{"formula": "AgMnO2", "sg": "C2/m", "case": "at 300 K", "xc": "r²SCAN+U", "median mean free path of heat-carrying phonons [nm]": 52, "median heat-carrier speed [km s⁻¹]": 3.8, "thermal-conductivity-weighted median phonon lifetime [ps]": 14}
{"formula": "CdI2-type tin diselenide", "case": "at 600 K", "xc": "r²SCAN+rVV10", "median mean free path of heat-carrying phonons [nm]": 15, "median heat-carrier speed [km s⁻¹]": 2.3, "thermal-conductivity-weighted median phonon lifetime [ps]": 5.1}
{"formula": "Cr2O6Sr3", "sg": "I4/mmm", "case": "at 600 K", "xc": "r²SCAN+U", "median mean free path of heat-carrying phonons [nm]": 7.9, "median heat-carrier speed [km s⁻¹]": 3.2, "thermal-conductivity-weighted median phonon lifetime [ps]": 2.2}
{"formula": "CaBi4Si3O13", "sg": "P63", "case": "at 300 K", "xc": "r²SCAN", "median mean free path of heat-carrying phonons [nm]": 7.1, "median heat-carrier speed [km s⁻¹]": 1.9, "thermal-conductivity-weighted median phonon lifetime [ps]": 2.6}
{"formula": "La2MgO6Pt", "sg": "P2_1/c", "case": "at 600 K", "xc": "r²SCAN", "median mean free path of heat-carrying phonons [nm]": 24, "median heat-carrier speed [km s⁻¹]": 2.8, "thermal-conductivity-weighted median phonon lifetime [ps]": 7.0}
{"formula": "Mg2O8V3", "sg": "C2/m", "case": "at 300 K", "xc": "r²SCAN+U", "median mean free path of heat-carrying phonons [nm]": 29, "median heat-carrier speed [km s⁻¹]": 4.6, "thermal-conductivity-weighted median phonon lifetime [ps]": 5.7}
{"formula": "Ba2YNbO6 (BYNO)", "sg": "I4/m", "case": "at 300 K", "xc": "r²SCAN", "median mean free path of heat-carrying phonons [nm]": 1.6, "median heat-carrier speed [km s⁻¹]": 2.4, "thermal-conductivity-weighted median phonon lifetime [ps]": 0.66}
{"formula": "NiO6TeZr", "sg": "P-31c", "case": "at 600 K", "xc": "r²SCAN+U", "median mean free path of heat-carrying phonons [nm]": 9.5, "median heat-carrier speed [km s⁻¹]": 3.1, "thermal-conductivity-weighted median phonon lifetime [ps]": 3.2}
{"formula": "FeLa4OS6", "sg": "Cm", "case": "at 300 K", "xc": "r²SCAN", "median mean free path of heat-carrying phonons [nm]": 16, "median heat-carrier speed [km s⁻¹]": 1.9, "thermal-conductivity-weighted median phonon lifetime [ps]": 8.5}
{"formula": "MgPt2Sb2Zr", "sg": "I-42d", "case": "at 600 K", "xc": "r²SCAN", "median mean free path of heat-carrying phonons [nm]": 40, "median heat-carrier speed [km s⁻¹]": 2.2, "thermal-conductivity-weighted median phonon lifetime [ps]": 15}
{"formula": "pyrite-type N2Si", "case": "at 600 K", "xc": "r²SCAN", "median mean free path of heat-carrying phonons [nm]": 41, "median heat-carrier speed [km s⁻¹]": 8.1, "thermal-conductivity-weighted median phonon lifetime [ps]": 5.3}
{"formula": "Hg(OH)F (mercury(II) hydroxide fluoride)", "sg": "P2_12_12_1", "case": "at 300 K", "xc": "r²SCAN", "median mean free path of heat-carrying phonons [nm]": 11, "median heat-carrier speed [km s⁻¹]": 1.7, "thermal-conductivity-weighted median phonon lifetime [ps]": 8.6}
{"formula": "F6PtRh", "sg": "P-1", "case": "at 300 K", "xc": "r²SCAN", "median mean free path of heat-carrying phonons [nm]": 30, "median heat-carrier speed [km s⁻¹]": 2.8, "thermal-conductivity-weighted median phonon lifetime [ps]": 9.6}
{"formula": "IrO6PdSr2", "sg": "C2/m", "case": "at 600 K", "xc": "r²SCAN", "median mean free path of heat-carrying phonons [nm]": 17, "median heat-carrier speed [km s⁻¹]": 2.8, "thermal-conductivity-weighted median phonon lifetime [ps]": 6.1}
{"formula": "Ca4Bi2O9", "sg": "P-3c1", "case": "at 600 K", "xc": "r²SCAN", "median mean free path of heat-carrying phonons [nm]": 29, "median heat-carrier speed [km s⁻¹]": 2.8, "thermal-conductivity-weighted median phonon lifetime [ps]": 11}
{"formula": "orthorhombic lead bismuth niobate", "case": "at 300 K", "xc": "r²SCAN", "median mean free path of heat-carrying phonons [nm]": 1.1, "median heat-carrier speed [km s⁻¹]": 1.8, "thermal-conductivity-weighted median phonon lifetime [ps]": 0.66}
{"formula": "ClO8Pr3Si2", "sg": "C2/c", "case": "at 600 K", "xc": "r²SCAN", "median mean free path of heat-carrying phonons [nm]": 4.0, "median heat-carrier speed [km s⁻¹]": 2.6, "thermal-conductivity-weighted median phonon lifetime [ps]": 1.7}
{"formula": "AuGeSc", "sg": "F-43m", "case": "at 600 K", "xc": "r²SCAN", "median mean free path of heat-carrying phonons [nm]": 95, "median heat-carrier speed [km s⁻¹]": 2.1, "thermal-conductivity-weighted median phonon lifetime [ps]": 46}
{"formula": "AgCrHfS4", "sg": "Imma", "case": "at 600 K", "xc": "r²SCAN", "median mean free path of heat-carrying phonons [nm]": 22, "median heat-carrier speed [km s⁻¹]": 2.2, "thermal-conductivity-weighted median phonon lifetime [ps]": 10}
{"formula": "Ba4FeO10Ti2", "sg": "Cmce", "case": "at 600 K", "xc": "r²SCAN+U", "median mean free path of heat-carrying phonons [nm]": 5.1, "median heat-carrier speed [km s⁻¹]": 2.5, "thermal-conductivity-weighted median phonon lifetime [ps]": 2.3}
{"formula": "AgMnS4Sn", "sg": "Imma", "case": "at 300 K", "xc": "r²SCAN", "median mean free path of heat-carrying phonons [nm]": 42, "median heat-carrier speed [km s⁻¹]": 2.1, "thermal-conductivity-weighted median phonon lifetime [ps]": 15}
{"formula": "MgN4WZn2", "sg": "I-42m", "case": "at 600 K", "xc": "r²SCAN", "median mean free path of heat-carrying phonons [nm]": 92, "median heat-carrier speed [km s⁻¹]": 3.2, "thermal-conductivity-weighted median phonon lifetime [ps]": 26}
{"formula": "GaNd3NiS7", "sg": "P6_3", "case": "at 600 K", "xc": "r²SCAN", "median mean free path of heat-carrying phonons [nm]": 16, "median heat-carrier speed [km s⁻¹]": 2.2, "thermal-conductivity-weighted median phonon lifetime [ps]": 6.4}
{"formula": "GaO8RuSr4", "sg": "Cmmm", "case": "at 300 K", "xc": "r²SCAN", "median mean free path of heat-carrying phonons [nm]": 27, "median heat-carrier speed [km s⁻¹]": 3.2, "thermal-conductivity-weighted median phonon lifetime [ps]": 8.3}